Calculated properties

| crystal | functional | result |
|---|---|---|
| Sn in strained Al24Ga24N48 (ε = −2%) | VASP (PBEsol, Makov-Payne) | (+/−) CTL depth -0.159 eV; correlation energy U of the defect center 0.403 eV; energy for optical ionization 1.10 eV |
| Se in strained Al48N48 (ε = +1.3%) | VASP (PBEsol, Makov-Payne) | (+/−) CTL depth -0.212 eV; energy for optical ionization 0.516 eV |